formula	symmetry	system	functional	calculated minimum vertical band gap [eV]
HgCdSe<sub>2</sub>	#115	constrained to the ZnHgSe<sub>2</sub> lattice	HSEsol	0.814
MoWO<sub>6</sub>	#129	pressurized to 5 GPa	HSE06@PBE	1.815